Simulation summary

amorphous indium-zinc oxide (2:1 In:Zn), O atom (bonded to 2 In and 2 Zn; 2.68 Å from the defect) at interstitial H (charge +1; as a hydroxyl; nearest metals Zn at 2.4 Å, In at 2.5 Å, In at 2.6 Å, In at 2.7 Å and Zn at 2.8 Å); r²SCAN (remark: not checked against measurements; a learned potential made the glass; without the cell's charged background, about 0.2 eV higher per unit of positive charge; with the core hole its sign may differ); initial-state O 1s binding-energy shift (relative to its element's mean in the defect-free film) -0.48 eV; initial-state O 1s binding-energy shift (relative to the same atom without the defect) 0.21 eV
AlN(0001) with three OH and one H₂O per four outermost Al atoms, one on each, O atom (bonded to Mo; accepting 2 H bonds from O; one of 2 alike) of intact adsorbed MoO2Cl2, adsorbed at an areal density of 1.00/nm²; r2SCAN on r2SCAN+rVV10 geometries (remark: the slab has an unscreened polarization field; the surface is metastable, as it has a lower form); Bader charge of O (ground state) -0.88 e
O_i near the interfaces of HfO₂ with a SiO₂ interlayer on Si(110), 1.1 Å into the amorphous HfO2 from interface 3, the second interface of SiO2 with HfO2, bonded to 3 Hf + 1 O at charge 0, bonded to 2 Hf at charge -2; HSE (remark: one site in one model; one charge is only metastable; its depth differs with its charge; this method missed its lab check; includes rebonding); mass-weighted displacement ΔQ between the charge states (-1/-2) 15.7 amu^½ Å
OH-terminated Si(111) (one OH per top-layer Si), etch step (*Si)3Si(OH) + HBr(g) → (*Si)3SiBr + H2O(g) (HBr replacing OH), 1.15 nm² slab model; HSE06-D3(BJ)//r2SCAN+rVV10 with a CCSD(T) cluster correction (remark: r2SCAN+rVV10 missed its lab check on barriers; a higher saddle may lie on the way; the saddle covers only a later part of the step); activation barrier (from the adsorbed state) 0.59 eV
conversion of adsorbed CpIr(cod) plus adsorbed O into adsorbed CpIr(cyclo[CCH₂CH₂CHCHCH₂CH₂CH]) plus adsorbed OH on iridium (100), cod: 1,5-cyclooctadiene; harmonic transition-state theory on r2SCAN+rVV10//rev-vdW-DF2 (remark: the same calculation in rev-vdW-DF2 missed its lab check on barriers; an adsorbate's ring lies on the surface, and has nearly left its metal; a lower path, on which other bonds change too, may exist; a much lower path may exist); log10 of the backward rate constant in s⁻¹ (300 °C, per site at unit coverages) -34.8
amorphous phase of In-Ga-Zn-O with 2:1:3 cation stoichiometry, Ga atom (bonded to 4 O; 3.69 Å from the defect) at an O vacancy (charge +2; the missing O was bonded to 2 In and 2 Zn; nearest metals Zn at 2.1 Å, In at 2.3 Å, In at 2.3 Å, Zn at 2.4 Å and Zn at 3.5 Å); HSE06 on r2SCAN geometries (remark: such values missed their lab check; a learned potential made the glass; the sign means little, as η is near 1); quadrupole coupling C_Q of ⁷¹Ga 11.9 MHz
amorphous Al2SiO5, reaction Al-O + HBr → Al-Br + H-O of one molecule with one Al-O bond, at one 2.09 Å bond picked for a low transition state, with the attacked Al bonded to 5 O, and the leaving O to 1 Si and 2 Al at angles of 92° and 132° to the bond; r2SCAN+rVV10 (remark: barely checked against measurements; a learned potential made the glass; probably about 0.2 eV too low, to judge by coupled cluster on molecules; the search is unsure in glasses with a metal); transition-state energy (relative to the free gas and the empty glass) 0.12 eV; activation barrier (from the molecule's lowest state beside the bond) 0.74 eV
monoclinic HfO₂ in P2₁/c, monoclinic, pair made of a scandium substitutional on hafnium and a zirconium substitutional on hafnium, charge 0, spin 1/2, about C1 symmetry, nucleus: Hf with 7 O at 2.04 to 2.23 Å, 2.23 Å from the atom with the most spin; r2SCAN on HSE06 geometries; net spin on the atom (in its Voronoi cell) -0.012 electrons
OH-terminated α-cristobalite SiO₂(101) with 4.9 single Si-OH groups per nm², band of the rock of CH3 bonded to Si (mixed with the antisymmetric Si-C stretch of CH3 bonded to Si; the 3rd highest in wavenumber of 3 such; one mode per cell) at the reacting site before the step O-SiMe3* + WF6 → O-WF5* + SiMe3F (earlier: SiMe3(NMe2) binds at O-H and loses NMe2 as HNMe2), A_cell = 1.6 nm²; rev-vdW-DF2 (remark: not checked against measurements); infrared intensity (per cell, field normal to the surface) 0.8 km/mol
Ge–O bond cleavage in Ge(SiH₃)₃-OH (a cluster model of SiGe) by HF together with H₃O⁺ in aqueous solution, reactants plus 3 explicit H2O, preformed etchant complex conc. 1 M, associative mechanism; B3LYP-D4/C-PCM (remark: this method missed its lab check; rough, as its top isn't a saddle); Gibbs energy rise at 25 °C (between the two points that set ωB97M-V's barrier) 32.4 kJ/mol
p(2×2) asymmetric-dimer reconstruction of clean Ge(100), C atom (bonded to O, and to Ge of the surface) of intact adsorbed CO, adsorbed at an areal density of 0.78/nm²; r2SCAN ΔSCF on r2SCAN+rVV10 geometries (remark: not checked against measurements; less sure, as electrons probably drifted into a level that the hole pulls down); core-level C 1s binding-energy shift (relative to C bonded to O in gaseous CO) -4.83 eV; final-state (screening) part of the C 1s shift (relative to C bonded to O in gaseous CO) -6.31 eV
2H-WSe2 (P63/mmc) with Br on 2.08% of the Se sites (6.7×10²⁰ cm⁻³), bulk layered crystal, periodic array of neutral dopants, at the undoped r2SCAN+rVV10 lattice, no spin-orbit coupling; r2SCAN on r2SCAN+rVV10 geometries (remark: not checked against measurements); shift of the valence band edge on doping (aligned at the host's cores) -0.027 eV; spectral weight kept by the valence band edge 99 %; share of the valence band edge on Br 0.2 %; shift of the conduction band edge on doping (aligned at the host's cores) -0.073 eV; spectral weight kept by the conduction band edge 95 %; share of the conduction band edge on Br 1.8 %
amorphous phase of In-Ga-Zn-O with 3:1:1 cation stoichiometry, In atom (bonded to 5 O; 2.89 Å from the defect) at an O vacancy holding one H (charge +1; as H on metal; the missing O was bonded to 3 In and 1 Zn; nearest metals In at 2.1 Å, In at 2.2 Å, Zn at 2.2 Å, In at 2.4 Å and Ga at 2.9 Å); r²SCAN (remark: not checked against measurements; a learned potential made the glass; without the cell's charged background, about 0.2 eV higher per unit of positive charge; with the core hole its sign may differ); initial-state In 1s binding-energy shift (relative to its element's mean in the defect-free film) 0.00 eV; initial-state In 1s binding-energy shift (relative to the same atom without the defect) 0.07 eV
theta-Al₂O₃, pair made of a gallium substitutional on aluminum and a nitrogen substitutional on oxygen, charge 0, spin 1/2, on the Al site with 4 O at a mean 1.77 Å and the O site with 3 Al at a mean 1.79 Å, about C1 symmetry, nucleus: Al with 3 O at 1.75 to 1.79 Å and 1 N at 1.82 Å, 1.82 Å from the atom with the most spin; DD-PBE0 on HSE06 geometries; quadrupole coupling eQVzz/h of ²⁷Al 5.04 MHz; net spin on the atom (in its Voronoi cell) 0.004 electrons
monoclinic ZrO2 in P21/c, La on Zr's site next to Ti on Zr's site, charge 0, spin 1/2, about C1 symmetry, nucleus: O with 1 O at 2.16 Å and 3 Zr at 2.16 to 2.20 Å, with the most spin; HSE (remark: a lower, rearranged state exists); net p spin on the atom (in its PAW sphere) 0.539 electrons
β-Si₃N₄ in P6₃/m, hexagonal, pair made of a magnesium substitutional on silicon and a titanium substitutional on silicon, lowest formation energy configuration for each q; HSE (remark: not checked against measurements); relaxation volume (charge -2, Fermi level at the valence band top) 16.9 Å³; relaxation volume (charge -2, Fermi level at the conduction band bottom) 12.4 Å³; slope of the formation energy with tensile biaxial strain in the (001) plane (charge -2, Fermi level at the valence band top) -311 meV/%; slope of the formation energy with tensile strain under uniaxial stress along [100] (charge -2, Fermi level at the valence band top, minimum over orientations) -111 meV/%; slope of the formation energy with tensile strain under uniaxial stress along [100] (charge -2, Fermi level at the valence band top, maximum over orientations) -62 meV/%
AlH(CH₃)₂I* dissociating to AlH(CH₃)₂* + I* on Al/Cu-terminated θ-CuAl₂(101); RPBE//rev-vdW-DF2 (remark: a bond is so stretched that an adsorbate may be little more than its pieces; the barrier may be far too high, as the path may not begin at the reactant's lowest pose); activation barrier from the adsorbed reactant 0.35 eV
reaction Rh(MeCp)(chd)(g) + 33/2 O3(g) → Rh(s) + C6H6(g) + 6 CO2(g) + 33/2 O2(g) + 9/2 H2O(g), chd: 1,3-cyclohexadiene; RPBE//rev-vdW-DF2 (remark: this method missed its lab check, putting depositions too far uphill); electronic reaction energy -58.85 eV; reaction free energy with each gas at 1 bar (200 °C) -65.87 eV; reaction free energy with each gas at 1 bar (300 °C) -67.39 eV; reaction free energy with each gas at 1 bar (400 °C) -68.87 eV
ZnO, pair made of a lithium substitutional on zinc and a sodium substitutional on zinc, charge -1, spin 1/2, about C1 symmetry, nucleus: Na with 4 O at 2.15 to 2.28 Å, part of the defect, 2.28 Å from the atom with the most spin; DD-PBE0 on HSE06 geometries; quadrupole coupling eQVzz/h of ²³Na 4.96 MHz; net spin on the atom (in its Voronoi cell) 0.014 electrons
zinc-blende ZnSe in F-43m, Cr on Zn's site, net spin 3 μB at charge +1 and 4 μB at charge 0; HISS; mass-weighted displacement ΔQ between the charge states (+1/0) 3.27 amu^½ Å; largest displacement of an atom between the charge states (+1/0) 0.18 Å
subsurface C_i below TiN(100), areal carbon concentration 1.4 nm⁻², lowest-energy configuration with the atom 2.15–4.3 Å below the surface; rev-vdW-DF2 (remark: a host atom moved far off its site); height of C above the clean surface's top atoms -2.08 Å; distance from C to the nearest N 1.38 Å; distance from C to the nearest Ti 2.13 Å; Bader charge of C -0.80 e
clean (110) face of InSb, reaction As4(g) → As4* (adsorption of a growth species), lateral cell area of 1.80 nm²; HSE06-D3(BJ)//r2SCAN+rVV10 (remark: not checked against measurements); adsorption energy (negative if bound) -1.26 eV
SiO₂/GaN(11̄00) interface, O atom (bonded to 1 Si at 1.61 Å and 1 Ga at 1.78 Å with an angle of 140°; 2.9 Å from the defect's centre; 1.2 Å into the amorphous SiO2 from the interface) at an N vacancy (charge +1; 0.6 Å into the GaN from the interface) in a stack; r2SCAN ΔSCF on HSE06 geometries (remark: atoms' shifts narrowly missed their lab check; one small model of the interface; atoms move off their sites); core-level O 1s binding-energy shift (relative to the mean line inside the amorphous SiO2 without the defect) -0.71 eV
amorphous Ga-Zn oxide (Ga:Zn = 2:1), Ga atom (bonded to 5 O; 3.17 Å from the defect) at interstitial H (charge +1; as a hydroxyl; nearest metals Ga at 2.3 Å, Zn at 2.5 Å, Zn at 2.5 Å, Ga at 2.9 Å and Ga at 3.1 Å); LAK on r2SCAN geometries (remark: such values missed their lab check; a learned potential made the glass; the sign means little, as η is near 1); quadrupole coupling C_Q of ⁷¹Ga 21.2 MHz
TaN in Fm3̄m, cubic, isolated 0.88 nm thick (100) slab, 4-layer slab at 300 K, current in the [011] direction; PBEsol + non-self-consistent spin-orbit coupling on rescaled r2SCAN geometries (remark: not checked against measurements); ballistic conductance per width 16.4 G₀/nm; ballistic conductance per cross-sectional area 1.46 ×10¹⁵ S/m²; ratio to the bulk's ballistic conductance per area 0.924; ratio to the bulk's conductivity (at the same constant relaxation time) 0.838
amorphous Si₂N₂O whose surface holds 1.7 NH₂, 3.4 OH and 3.4 NH per nm², following adsorption of 6.8 HF per nm², removal of one surface atom as SiF4(g), A = 1.18 nm² per surface cell; HSE06//r2SCAN+rVV10 (remark: not checked against measurements; a rebuilt layer, which a real surface needn't reach; an upper bound; one patch of a glass that a learned potential made; the starting surface has a lower form); removal energy (at the easiest site found, with any ligands taken from the surface) 1.72 eV
beta-Ga2O3 in C2/m, Sn on Ga's site next to a vacancy of Ga, charge -1, spin 1/2, on the Ga site with 4 O at a mean 1.84 Å and the Ga site with 4 O at a mean 1.84 Å, about Cs symmetry, nucleus: Sn with 6 O at 2.02 to 2.06 Å, part of the defect, 3.71 Å from the atom with the most spin; DD-PBE0 on HSE06 geometries (remark: this charge is never the stable one); net spin on the atom (in its Voronoi cell) 0.000 electrons
gaseous Ru(CO)3(PF3), name: tricarbonyl(trifluorophosphine)ruthenium; binary-encounter-Bethe (BEB) theory on G0W0 levels//ωB97X-D3(BJ) (remark: not checked against measurements); total electron-impact ionization cross section at 70 eV 20.3 Å²; total electron-impact ionization cross section at 100 eV 20.8 Å²; total electron-impact ionization cross section at 200 eV 17.9 Å²; total electron-impact ionization cross section at 500 eV 11.3 Å²; total electron-impact ionization cross section at 1000 eV 7.04 Å²
OH/H₂O-terminated GaN(0001) in a 3:1 ratio over all outermost Ga atoms, reaction O-H* + InMe3 → O-InMe2* + CH4 (first ligand exchange), lateral cell area of 1.05 nm²; transition-state theory on RPBE//r2SCAN+rVV10 (remark: r2SCAN+rVV10 missed its lab check on barriers; other bonds change too; the polar slab has an unscreened field); log10 of the rate of crossing the barrier in s⁻¹ (from the gas at 1 Torr, per free site, 200 °C) -7.3; log10 of the rate of crossing the barrier in s⁻¹ (from the gas at 1 Torr, per free site, 300 °C) -6.1; log10 of the rate of crossing the barrier in s⁻¹ (from the gas at 1 Torr, per free site, 400 °C) -5.3
PtSSe over PtSe₂ (S, Pt and Se planes from the bottom up) under AbC AbC-to-AbC BcA sliding, stacking written from the bottom layer up, anion sites capitalized, lattice mismatch fully accommodated by strain; r2SCAN+rVV10 (remark: not checked against measurements); interlayer binding energy (in AbC AbC stacking) 21.43 meV/Å²; sliding barrier (out of AbC AbC stacking) 42.53 meV per unit cell; sliding barrier per area (out of AbC AbC stacking) 3.694 meV/Å²; sliding barrier (out of AbC BcA stacking) 11.47 meV per unit cell; peak interlayer shear stress (out of AbC AbC stacking) 869 MPa
amorphous phase of In-Ga-Zn-O with 2:1:2 cation stoichiometry, Ga atom (bonded to 4 O; 3.53 Å from the defect) at an O vacancy holding two H (charge +2; as one H on metal and a hydroxyl; the missing O was bonded to 3 In and 1 Zn; nearest metals Zn at 1.9 Å, In at 2.1 Å, In at 2.2 Å, Ga at 3.7 Å and In at 3.8 Å); HSE06 on r2SCAN geometries (remark: such values missed their lab check; a learned potential made the glass; the sign means little, as η is near 1); quadrupole coupling C_Q of ⁷¹Ga -16.5 MHz
a single Nb adatom on W(211); transition-state theory on PBEsol (remark: the same calculation in r2SCAN+rVV10 missed its lab check on barriers); rate per path of hopping in the second easiest direction (25 °C) 7.7e-40 s⁻¹; rate per path of hopping in the second easiest direction (100 °C) 1.8e-29 s⁻¹; rate per path of hopping in the second easiest direction (250 °C) 1.2e-17 s⁻¹; rate per path of hopping in the second easiest direction (400 °C) 4.5e-11 s⁻¹